Task: estimate the DFT (r2SCAN) result for orthorhombic TaInTlKSe₄ (space group I222) (remark: doubtful).
Answer: directional harmonic mean hole mass ⟨1/mh*⟩⁻¹ 0.936 mₑ

Task: estimate the r2SCAN+D3(BJ) result for monoclinic PbK₆GeSe₆ (space group Cm) (remark: doubtful).
Answer: directional harmonic mean hole mass ⟨1/mh*⟩⁻¹ 0.793 mₑ

Q: What does DFT (PBEsol) give for rhombohedral PbAlBHfSe₆ (space group R3) (remark: doubtful)?
A: The directional harmonic mean hole mass ⟨1/mh*⟩⁻¹ is 0.958 mₑ.

Q: What does DFT (PBEsol) give for monoclinic Sn₂ZnMgSe₃Te (space group Cm)?
A: The directional harmonic mean hole mass ⟨1/mh*⟩⁻¹ is 0.211 mₑ, the G_Hill is 14.82 GPa, the Young's modulus E in the Hill approximation is 37.57 GPa, the highest Gamma-point phonon wavenumber of the calculated cell is 239.1 1/cm, the Poisson's ratio from the Hill-averaged bulk and shear moduli is 0.268 and the polycrystalline P-wave velocity is 2.939 km s⁻¹.

Q: What does PBEsol+D3(BJ) give for triclinic Cd₂Mg₂SeS₃ (space group P1)?
A: The directional harmonic mean hole mass ⟨1/mh*⟩⁻¹ is 0.577 mₑ.

Task: estimate the DFT (PBEsol) result for CdGe2ZnO4 (space group Pm) (remark: doubtful).
Answer: directional harmonic mean hole mass ⟨1/mh*⟩⁻¹ 1.048 mₑ

Q: What does sX-LDA give for orthorhombic InSc₂YN₄ (space group Cmmm) (remark: doubtful)?
A: The directional harmonic mean hole mass ⟨1/mh*⟩⁻¹ is 0.712 mₑ.

Task: estimate the vdW-DF2 result for rhombohedral ordered Sr₀.₅Ca₀.₅O (space group R3̄m).
Answer: directional harmonic mean hole mass ⟨1/mh*⟩⁻¹ 0.889 mₑ

Q: What does DFT (PBEsol) give for monoclinic Ga₂Au₂Se₃S (space group Cm)?
A: The directional harmonic mean hole mass ⟨1/mh*⟩⁻¹ is 0.478 mₑ, the G_Hill is 9.69 GPa, the Young's modulus E in the Hill approximation is 26.28 GPa, the highest Gamma-point phonon wavenumber of the calculated cell is 344.7 1/cm, the ΔH_mix relative to AuGaSe₂ (I4̄2m) and AuGaS₂ (I4̄2m) is 1.622 meV atom⁻¹ and the Poisson's ratio from the Hill-averaged bulk and shear moduli is 0.357.

Task: estimate the TASK result for tetragonal ordered Sn₀.₈Ge₀.₂Se (space group I4).
Answer: directional harmonic mean hole mass ⟨1/mh*⟩⁻¹ 0.189 mₑ

Q: What does DFT (PBEsol) give for monoclinic Mg₃CaO₂S₂ (space group C2)?
A: The directional harmonic mean hole mass ⟨1/mh*⟩⁻¹ is 2.275 mₑ.

Q: What does DFT (PBEsol) give for tetragonal MgLiCsTe₂ (space group I4̄m2)?
A: The directional harmonic mean hole mass ⟨1/mh*⟩⁻¹ is 1.012 mₑ, the G_Hill is 12.56 GPa, the Young's modulus E in the Hill approximation is 31.05 GPa, the elastic stiffness coefficient c11 is 43.46 GPa and the elastic stiffness coefficient c12 is 8.27 GPa.

Q: What does DFT (LDA) give for monoclinic GaB₄As₅ (space group Cm)?
A: The directional harmonic mean hole mass ⟨1/mh*⟩⁻¹ is 0.251 mₑ.

Task: estimate the DFT (LDA) result for MgBeSi2As4 (space group I-4).
Answer: directional harmonic mean hole mass ⟨1/mh*⟩⁻¹ 0.252 mₑ

Task: estimate the DFT (PBEsol) result for Rb2InGaS4 (space group P2/m) (remark: doubtful).
Answer: directional harmonic mean hole mass ⟨1/mh*⟩⁻¹ 0.815 mₑ

Task: estimate the DFT (PBEsol) result for tetragonal MgLiRbTe₂ (space group I4̄m2).
Answer: directional harmonic mean hole mass ⟨1/mh*⟩⁻¹ 0.754 mₑ, G_Hill 10.42 GPa, Young's modulus E in the Hill approximation 26.51 GPa, elastic stiffness coefficient c11 44.54 GPa and elastic stiffness coefficient c12 7.44 GPa

Task: estimate the r2SCAN+D3(BJ) result for trigonal Cd₄SSeTe₂ (space group P3m1).
Answer: directional harmonic mean hole mass ⟨1/mh*⟩⁻¹ 0.258 mₑ

Q: What does DFT (PBEsol) give for triclinic TlRb₃Si₂Se₆ (space group P1) (remark: doubtful)?
A: The directional harmonic mean hole mass ⟨1/mh*⟩⁻¹ is 1.246 mₑ.

Q: What does DFT (PBEsol) give for monoclinic HfLi₂RbCsSe₄ (space group P2)?
A: The directional harmonic mean hole mass ⟨1/mh*⟩⁻¹ is 0.945 mₑ, the G_Hill is 10.25 GPa, the Young's modulus E in the Hill approximation is 25.53 GPa, the highest Gamma-point phonon wavenumber of the calculated cell is 400.1 1/cm, the ΔH_mix relative to Cs₂Li₂HfSe₄ (C222) and Rb₂Li₂HfSe₄ (C222) is 1.091 meV atom⁻¹ and the Poisson's ratio from the Hill-averaged bulk and shear moduli is 0.246.

Q: What does DFT (r2SCAN) give for monoclinic GaAlBi₂O₆ (space group Cm)?
A: The directional harmonic mean hole mass ⟨1/mh*⟩⁻¹ is 0.792 mₑ and the highest Gamma-point phonon wavenumber of the calculated cell is 743.7 1/cm.

Task: estimate the DFT (PBEsol) result for Th4N4BrCl3 (space group I4mm).
Answer: directional harmonic mean hole mass ⟨1/mh*⟩⁻¹ 1.089 mₑ, G_Hill 44.84 GPa, Young's modulus E in the Hill approximation 114.7 GPa, highest Gamma-point phonon wavenumber of the calculated cell 659.1 1/cm, ΔH_mix relative to ThNCl (P4/nmm) and ThNBr (P4/nmm) 5.695 meV atom⁻¹ and Poisson's ratio from the Hill-averaged bulk and shear moduli 0.280

Q: What does DFT (r2SCAN) give for InSiP (space group R3m)?
A: The directional harmonic mean hole mass ⟨1/mh*⟩⁻¹ is 0.240 mₑ.

Q: What does DFT (LDA) give for Sc2O2S (space group P-3m1)?
A: The directional harmonic mean hole mass ⟨1/mh*⟩⁻¹ is 0.682 mₑ.

Task: estimate the LDA (VWN) result for NiZrGe half-Heusler.
Answer: directional harmonic mean hole mass ⟨1/mh*⟩⁻¹ 0.597 mₑ

Task: estimate the DFT (r2SCAN) result for monoclinic CdZnBeTe₃ (space group Cc).
Answer: directional harmonic mean hole mass ⟨1/mh*⟩⁻¹ 0.329 mₑ, G_Hill 24.54 GPa, Young's modulus E in the Hill approximation 63.04 GPa, highest Gamma-point phonon wavenumber of the calculated cell 434.3 1/cm, ΔH_mix relative to BeCd₂Te₃ (Cc) and BeZn₂Te₃ (Cc) 3.698 meV atom⁻¹ and Poisson's ratio from the Hill-averaged bulk and shear moduli 0.285

Q: What does DFT (r2SCAN) give for monoclinic BiMgS₂I (space group C2/m)?
A: The directional harmonic mean hole mass ⟨1/mh*⟩⁻¹ is 0.807 mₑ and the highest Gamma-point phonon wavenumber of the calculated cell is 312.9 1/cm.

Q: What does DFT (PBEsol) give for tetragonal SnMnSr₂O₆ (space group I4/m) (remark: doubtful)?
A: The directional harmonic mean hole mass ⟨1/mh*⟩⁻¹ is 2.570 mₑ.

Task: estimate the MGGAC result for Cs4AuI2Cl (space group P2/m) (remark: doubtful).
Answer: directional harmonic mean hole mass ⟨1/mh*⟩⁻¹ 2.227 mₑ

Task: estimate the DFT (r2SCAN) result for monoclinic Nb₂S₅ (space group C2/c).
Answer: directional harmonic mean hole mass ⟨1/mh*⟩⁻¹ 0.577 mₑ

Task: estimate the DFT (r2SCAN) result for cubic Ga₂PdF₆ (space group Fm3̄m).
Answer: directional harmonic mean hole mass ⟨1/mh*⟩⁻¹ 1.898 mₑ

Task: estimate the WC result for K2AuLiS2 (space group C2/m).
Answer: directional harmonic mean hole mass ⟨1/mh*⟩⁻¹ 1.435 mₑ

Q: What does DFT (PBEsol) give for MgCdZn3S5 (space group R3m)?
A: The directional harmonic mean hole mass ⟨1/mh*⟩⁻¹ is 0.497 mₑ, the G_Hill is 24.83 GPa, the Young's modulus E in the Hill approximation is 66.53 GPa, the elastic stiffness coefficient c11 is 108.5 GPa and the elastic stiffness coefficient c12 is 49.45 GPa.